We ran AMSET without the carriers' screening of phonons (r²SCAN's bands fitted to HSE06's, with spin-orbit coupling) on ordered Bi2Te1.5Se1.5 (R3m, #160) and found that its p-type Seebeck coefficient S (10¹⁹ cm⁻³, 600 K, AMSET) is 305 μV K⁻¹, its polar optical phonon scattering rate of holes in the pure crystal at 600 K is 112.5 per ps, its Fröhlich scattering fraction for holes in the impurity-free crystal at 600 K is 79 % and its σ (p = 10¹⁹ cm⁻³, 600 K, AMSET) is 87 S/cm. We ran r2SCAN on Dy3GaO6 (Cmc21, #36) and found that its r2SCAN-BTE phonon thermal conductivity at room temperature, maximised over all directions is 7.29 W/(m K) and its r2SCAN gain in phonon thermal conductivity at room temperature with all elements monoisotopic is 0.26 %. When Ge2O6V (C2/c, #15) is calculated with r²SCAN+U, the mass density is 4.28 g/cc and the formation energy with respect to competing phases is 97 meV/atom. We ran r2SCAN on the (310) face of Al4Fe4Ga4Sc (I4/mmm, #139) and found that its E_surf is 1.7 J m⁻². When Cu4Si4Th3 (Immm, #71) is calculated with r2SCAN, the mass density is 8.69 g/cc, the formation energy with respect to competing phases is -27 meV/atom, the cohesive energy per atom is 5.40 eV/atom and the electronic density of states at the Fermi level N(EF) is 0.49 per eV per atom. We ran G0W0 with spin-orbit coupling on ordered Mg0.25Cd0.25Zn0.5Se (I-42m, #121) and found that its calculated energy band gap is 2.7 eV. We ran r2SCAN on B2ReTi2 (P4/mbm, #127) and found that its magnetization M is 0.0 Bohr magnetons per atom. When CuNb2 (P4/nmm, #129) is calculated with r2SCAN, the mass density is 8.59 g/cc, the formation energy with respect to competing phases is 58 meV/atom, the cohesive energy per atom is 5.52 eV/atom and the electronic density of states at the Fermi level N(EF) is 0.70 per eV per atom. We ran Boltzmann equation in the hybrid HSE06 on ordered Mg0.8Cd0.2Se (P3m1, #156) (temperature: 300) and found that its orientationally averaged κph at room temperature from the BTE with HSE06 force constants is 8.93 W/(m K), its LTC in the most thermally resistive direction at room temperature from the phonon Boltzmann equation at the HSE06 level is 4.54 W/(m K), its lattice thermal conductivity anisotropy ratio κ_max/κ_min at room temperature (BTE, HSE06) is 2.45 and its mean relative phonon linewidth at room temperature (BTE, HSE06) is 1.02 %. We ran r2SCAN on Ca3MnNiO6 (R-3c, #167) and found that its incompressibility is 136 GPa. We ran r²SCAN+rVV10 on Bi4InSe7 (R-3m) and found that its mass density is 7.14 g/cc, its formation energy with respect to competing phases is 6 meV/atom and its cohesive energy per atom is 3.12 eV/atom. When In2SSn (I-42d, #122) is calculated with r2SCAN, the thermal-conductivity-weighted median phonon mean free path at room temperature from r2SCAN BTE calculations is 88.0 nm and the four-phonon scattering fraction for heat-carrying modes at room temperature from the Boltzmann transport equation with r2SCAN is 18.8 %. When AlMg4Sc3 (Im-3m, #229) is calculated with r2SCAN, the width of the photon-energy range with indefinite permittivity is 0.00 eV, the chroma is 1, the lightness L* is 80, the a* value is 1, the CIELAB b* is 0.0 and the minimum ħω_p over polarizations is 3.73 eV. When N6W5 (P63/mcm, #193) is calculated with r²SCAN+rVV10, the mass density is 14.50 g/cc, the formation energy with respect to competing phases is -3 meV/atom, the cohesive energy per atom is 7.01 eV/atom and the electronic density of states at the Fermi level N(EF) is 0.07 per eV per atom. When InTeS (P21) is calculated with r²SCAN+rVV10, the formation energy from the elements is -0.4 eV/atom. When Zn2VN3 (Cmc21) is calculated with HSE06, the minimum direct CB1–CB2 splitting near the CBM (HSE06, up to 5 eV) is 0.57 eV and the average effective mass of the heavier carrier (HSE06) is 1.17 mₑ. We ran r²SCAN+rVV10 on the (001) face of Br2PdTe (P-1, #2) and found that its E_surf is 0.2 J m⁻². We ran r2SCAN on Ba3Ga2Ge2 (Immm, #71) and found that its incompressibility is 37 GPa. When the (011) face of Rh5TaTi6 (Immm, #71) is calculated with r2SCAN, the E_surf is 2.2 J m⁻². When CoGa4 (R-3m, #166) is calculated with r2SCAN, the V/N is 17 Å^3/atom. When high-barium disilicate is calculated with r2SCAN, the electron density-of-states effective mass is 0.48 mₑ, the DOS effective mass md* for holes is 6.22 mₑ, the closest approach in energy of the next band to the lowest conduction band in the vicinity of the CBM is 0.72 eV, the minimum directional electron effective mass is 0.48 mₑ, the heaviest principal electron mass is 0.51 mₑ and the energy separation between the CBM and the opposite-spin conduction band edge is 0.00 eV. When the (151) surface of SrAgGe2 (Cmcm) is calculated with r2SCAN, the E_surf is 0.7 J m⁻². We ran r2SCAN on B2W3 (Cmmm, #65) and found that its magnetization M is 0.0 Bohr magnetons per atom. We ran isotropic Eliashberg theory in r²SCAN on CN2Sc6 (C2/m, #12) and found that its isotropic Eliashberg Tc is 0.0 K.